{"formula": "Ba3Nb2O8 (0001) (R-3m)/4H SiC (10-10) heterojunction, lattice match 3", "xc": "r2SCAN+rVV10 with HSE06 band edges", "E_v(Ba3Nb2O8) - E_v(SiC) [eV]": -3.01, "E_c(Ba3Nb2O8) - E_c(SiC) [eV]": 0.0428}